First-principles data

According to DFT (LDA), the (110) surface of NbMo8 (I4/mmm) (6.7 Å film) has a density of states within about 0.2 eV of the Fermi level of 1.054 states/eV per atom. At the r2SCAN+D3(BJ)-ATM level, an In2Ga2PSb3(11-20) slab (P3m1, #156) (10.8 Å film) shows an ionization energy of 4.90 eV. At the HSE12s level, Fe incorporated on the Cu sublattice (next to 7 Cu, 2 Ni and 3 Zn) in NiCu7Zn4 (P-1, #2) (1 in 14) shows a density of states within about 0.4 eV of the Fermi level of 0.217 states/eV per atom, a spin polarisation near the Fermi level of -5.16 %, a net spin moment of the cell of 5.333 μB and a largest spin moment on one atom of 3.512 μB. According to r2SCAN+rVV10, a BeZnTe2(010) slab (Pmc2_1, #26) (7.1 Å film) has an electron affinity of 3.06 eV. At the DFT-PBEsol level, Ce substituting for Hf in rock-salt HfN (Fm-3m) (1 in 16) shows a lattice constant a of 4.533 Å, a mean distance from the doped site to its 6 nearest neighbours of 2.362 Å and a change in volume per atom of 2.086 %. At the mBEEF level, an ordered Cd0.8Zn0.2S(11-20) slab (R3m, #160) (8.1 Å film) shows a theoretical band gap of 2.38 eV. According to PBEsol+U, a SmRh2B2C(100) slab (I4/mmm, #139) (3.8 Å film) has a work function of 4.00 eV. According to vdW-DF3-opt1, a RhCu3(100) slab (I4/mmm, #139) (5.5 Å film) (remark: doubtful: it includes the strain energy of another functional's geometry) has a surface energy of 2.14 J/m2. At the DFT-r2SCAN level, a Ti4Mo(100) slab (P2_1/m, #11) (8.9 Å film) shows a work function of 3.81 eV. At the PET-OMAD-S (machine-learned potential) level, Hf3RhCu2 (P4/mmm, #123) shows a bulk modulus of 140 GPa. At the MS1 level, PtNiCu2Al6 (P3m1, #156) shows a density of states within about 0.4 eV of the Fermi level of 0.201 states/eV per atom. At the DFT-PBEsol level, Ni incorporated on the Pd sublattice (site 3 of 7) in Pd13Cu3 (Amm2, #38) (1 in 26) shows a density of states within about 0.4 eV of the Fermi level of 1.411 states/eV per atom, a spin polarisation near the Fermi level of -8.30 %, a net spin moment of the cell of 2.993 μB and a largest spin moment on one atom of 0.847 μB. According to DFT-r2SCAN, ScPd2In7 (I4/mmm, #139) has a lattice constant a of 4.554 Å, a lattice constant c of 21.32 Å, a density of 7.971 g/cm³, a mean distance to the nearest neighbour of 2.825 Å and a shortest distance between two atoms of 2.716 Å. According to DFT (LDA), Sb incorporated on the Cd sublattice in CdCr2S4 (I4_1/amd, #141) (1 in 4) (remark: doubtful: it includes the strain energy of another functional's geometry) has a substitution energy of 2.29 eV. According to PET-OMat-S (machine-learned potential), the (11-20) surface of CrMoCN (P-3m1) (4.1 Å film) has a surface energy of 2.73 J/m2. At the DFT-r2SCAN level, a neutral Ga-site vacancy in HfCo2Ga (P6_3/mmc, #194) (32-atom cell) (remark: doubtful: the cells may be in different spin or electronic states, so their differences needn't come from the stated change) shows a density of states within about 0.4 eV of the Fermi level of 0.800 states/eV per atom and a net spin moment of the cell of 12.78 μB. At the r2SCAN+SOC level, a neutral Ge antisite on the Si site (site 2 of 10) in Sn3GeSi10 (Cm, #8) (42-atom cell) shows a density of states within about 0.4 eV of the Fermi level of 0.083 states/eV per atom. At the MACE-MPA-0 (machine-learned potential) level, Hg incorporated on the Al sublattice in rhombohedral LaAlO3 (R-3c, #167) (1 in 14) shows a substitution energy of 9.70 eV. According to r2SCAN+rVV10, Ta incorporated on the W sublattice (next to 3 S and 3 Se) in ordered WS1.5Se0.5 (P3m1, #156) (12.5% Ta) has a theoretical widest gap near the Fermi level of 0.525 eV and a theoretical gap between filled and empty levels of 0.000 eV. At the DFT (LDA) level, Pu4Bi3Sb (Pm-3m) shows a density of states within about 0.4 eV of the Fermi level of 3.858 states/eV per atom, a spin polarisation near the Fermi level of 93.54 %, a largest spin moment on one atom of 4.860 μB and an energy of mixing from PuBi and PuSb in the Fm-3m structure of 4.902 meV/atom. At the DFT-PBEsol level, the (010) surface of PtSi2 (Pnnm) (12.0 Å film) shows a theoretical band gap of 0.00 eV. At the HSE06+D3 level, an isolated sheet of BiSeI (P2_1/m, #11) (3 layers) shows a cleavage energy of 0.16 J/m2. At the DFT-r2SCAN level, Ga3Al2N3As2 (R3m) shows an energy of formation of -0.43 eV/atom. At the DFT-r2SCAN level, a Mg5Pt6Al(001) slab (Immm, #71) (18.7 Å film) shows a theoretical band gap of 0.00 eV. According to r2SCAN+SOC, Sb incorporated on the Sn sublattice (12-fold site) in ZrTi6Sn4 (C2/m, #12) (1 in 12) has a density of states within about 0.4 eV of the Fermi level of 0.959 states/eV per atom. At the DFT-HSE06 level, Sn incorporated on the Al sublattice (next to 4 As) in GaAl3P2As2 (P-4m2, #115) (1 in 12) shows a substitution energy of 2.23 eV. As measured, undoped YN (Fm-3m) has a band gap of 1.5 eV. At the optB88-vdW level, Au incorporated on the Y sublattice in rock salt YN (1 in 16) shows a theoretical widest gap near the Fermi level of 0.328 eV and a theoretical gap between filled and empty levels of 0.000 eV. According to GW (G0W0@r2SCAN), an AgBO2(001) slab (C2/c, #15) (7.6 Å film) has a theoretical band gap of 5.01 eV. At the DFT-r2SCAN level, a TaNi4Al5(101) slab (P4/mmm, #123) (11.2 Å film) shows a surface energy of 2.44 J/m2. According to DFT-HSE06, K2CdSbH (P2_1/m, #11) has a volume of 29.4 Å³/atom. At the DFT-PBEsol level, Cs4RhO4 (I4/m, #87) (remark: not the ground state) shows a shear modulus (Hill average) of 7.60 GPa, a Young's modulus (Hill average) of 20.58 GPa, an elastic constant C11 of 37.41 GPa, an elastic constant C12 of 14.55 GPa, an elastic constant C13 of 16.12 GPa and an elastic constant C33 of 44.26 GPa. At the DFT-PBEsol level, BaLuAuTe3 (Cmcm, #63) shows a hole mass (harmonic mean over directions) of 0.244 m_e, a shear modulus (Hill average) of 18.75 GPa, a Young's modulus (Hill average) of 49.04 GPa, a highest zone-centre vibration of the computed cell of 138.2 cm⁻¹, a Poisson's ratio (Hill average) of 0.308 and a longitudinal speed of sound in a polycrystal of 2.865 km/s.